r²SCAN predicts that BaMo2(PO4)3(10-14) (R-3c) (terminated by 2 O, with Mo beneath) has an on-site magnetic moment μ of the outermost Mo atoms of 1.32 μ_B.

r²SCAN predicts that Ba3Gd2O7(001) (I4/mmm) (O-terminated, with Ba beneath) has an on-site magnetic moment μ of the outermost Gd atoms of 6.61 μ_B and an on-site magnetic moment μ of the outermost O atoms of 0.34 μ_B.

r2SCAN+U gives the (001) surface of Ca2AlMoO6 (P21/c) (ending in half a plane of Ca2O2 over 2 O) an on-site magnetic moment μ of the outermost Mo atoms of 0.47 μ_B.

r2SCAN+U+rVV10 predicts that C4H6Mn2O6(010) (P2_1/c) (H2O-terminated, with O beneath) has an on-site magnetic moment μ of the outermost Mn atoms of 3.98 μ_B.

r²SCAN gives CuAu-I-type MnPd(101) (MnPd-terminated, with MnPd beneath) an on-site magnetic moment μ of the outermost Mn atoms of 4.27 μ_B.

r²SCAN predicts that LaMn2Si2B(101) (P4/mmm) (terminated by a half layer of MnB, with Si beneath) has an on-site magnetic moment μ of the outermost Mn atoms of 3.07 μ_B.

r²SCAN gives the (001) surface of YFe4Ge2 (P42/mnm) (ending in YFe4Ge2 over YFe4Ge2) an on-site magnetic moment μ of the outermost Fe atoms of 2.88 μ_B.

r²SCAN gives TaMn2B4(112) (Immm) (B-terminated, with MnB beneath) an on-site magnetic moment μ of the outermost Mn atoms of 3.00 μ_B.

r²SCAN gives Ti2Cu3(101) (I4/mmm) (terminated by a half layer of Cu, with Cu and Ti beneath) an on-site magnetic moment μ of the outermost Ti atoms of 1.06 μ_B.

r²SCAN predicts that L21 Co2TaGa(111) (terminated by a half layer of Ga, with Co beneath) has an on-site magnetic moment μ of the outermost Co atoms of 1.27 μ_B.

r²SCAN gives Zr6FeTe2(10-10) (P-62m) (Zr-terminated, with Te beneath) an on-site magnetic moment μ of the outermost Fe atoms of 1.48 μ_B.

r²SCAN gives Gd3CdAlS7(10-10) (P6_3) (terminated by a half layer of Cd, with S beneath) an on-site magnetic moment μ of the outermost Gd atoms of 6.96 μ_B.